- hydroxylated m-ZrO2(-111) at a bridging OH coverage of 4.5 nm⁻², surface Zr atom (bonded to 6 O, and to N of the adsorbate; 1.5 Å below the adsorbate-free surface's top heavy atom; one of 2 alike) beside the adsorbed product of the step O-H* + Hf(NEtMe)4 → O-Hf(NEtMe)3* + HNEtMe, coverage 0.75 per nm²: r2SCAN on r2SCAN+rVV10 geometries (remark: the product may have lower forms) Bader charge of Zr (ground state) 2.64 e, Bader charge of Zr (with the core hole, counting its charge) 2.66 e, range of the initial-state Zr 3d5/2 shifts over the like atoms (highest less lowest) 0.22 eV